Calculated properties

LiInI (No. 12)
functional: r²SCAN
ΔE_f: -0.81 eV atom⁻¹